Calculated properties

r2SCAN+rVV10 predicts that CeSbBr6 (C2/m) has a total magnetic moment per atom of 0.12 μB/atom. r²SCAN gives CrCo5Al4 (P4/mmm) a total magnetic moment per atom of 0.37 μB/atom. r²SCAN gives Ca2ScNpN4 (P2/m) a total magnetic moment per atom of 0.25 μB/atom. r²SCAN predicts that Sc2Ni3Sn2 (R3m) has a total magnetic moment per atom of 0.00 μB/atom.